Simulation summary

PBEsol predicts that a neutral missing silicon atom (VSi) (site 1 of 3) in TaSi3C4 [Cm] (supercell of 24 atoms) has a DOS within ~0.4 eV of EF of 0.306 states/eV per atom.
r2SCAN+D3(BJ)-ATM predicts that nitrogen-site oxygen (ON) (site 4 of 4) in Ta3Mo3N4 [P4mm] (5% O substitution) has a DOS within ~0.4 eV of EF of 0.294 states/eV per atom.
PBE gives tellurium-site antimony (SbTe) (next to 5 Mn and 1 Ni) in Mn3NiTe4 [P2/m] (12.5% Sb substitution) a DOS within ~0.4 eV of EF of 0.699 states/eV per atom, a spin polarization P close to the Fermi level of -10.37 %, a total spin moment ms of the cell of 21.2 μB and a maximum spin magnetic moment on a single atom of 3.760 μB.
rev-vdW-DF2 gives NbSnS3Se [P3m1] a DOS within ~0.4 eV of EF of 0.400 states/eV per atom.
BLYP gives a neutral Al-on-Cu antisite in CuInAlO4 [R3m] (28-atom cell) (remark: doubtful) a DOS within ~0.4 eV of EF of 0.233 states/eV per atom and a spin polarization P close to the Fermi level of -78.17 %.
PBEsol gives lanthanum diantimonide [Cmce] (remark: doubtful) a DOS within ~0.4 eV of EF of 0.386 states/eV per atom.
PBEsol gives Co2Si-type dinickel germanide a DOS within ~0.4 eV of EF of 0.467 states/eV per atom.
optB88-vdW predicts that Pb substituting for Pt in PtNiSi2 [P4mm] (12.5% Pb) has a DOS within ~0.4 eV of EF of 0.397 states/eV per atom.
r2SCAN predicts that Ni3Sn [Pmmn] has a DOS within ~0.4 eV of EF of 0.753 states/eV per atom.
PBE predicts that a neutral missing tungsten atom (VW) in NbWAlC [P6_3mc] (supercell of 32 atoms) has a DOS within ~0.4 eV of EF of 0.373 states/eV per atom.
LAK predicts that nitrogen-site oxygen (ON) in delta-tungsten mononitride (5.56% O doping, +0.8% biaxial strain in the (0001) plane) has a DOS within ~0.4 eV of EF of 0.422 states/eV per atom.
PBEsol predicts that a neutral single vacancy (VAl) (site 2 of 2) in dhcp aluminum (supercell of 36 atoms) has a DOS within ~0.4 eV of EF of 0.419 states/eV per atom.
PBE gives aluminum-site cadmium (CdAl) (site 3 of 3) in zirconium trialuminide [C2/m] (on 1 of 24 sublattice sites) a DOS within ~0.4 eV of EF of 0.277 states/eV per atom.
r2SCAN gives a neutral missing nitrogen atom (VN) (next to 2 Hf, 2 Ti and 2 Zr) in HfZr3Ti2N6 [Cm] (supercell of 36 atoms) a DOS within ~0.4 eV of EF of 0.382 states/eV per atom.
PW91 gives Mo4Al2CN [P-3m1] a DOS within ~0.4 eV of EF of 0.760 states/eV per atom.
PBE gives oxygen-site phosphorus (PO) (next to 1 Hf and 1 Ta) in Ba2HfTaO6 [P4/mmm] (on 1 of 18 sublattice sites) a DOS within ~0.4 eV of EF of 0.165 states/eV per atom.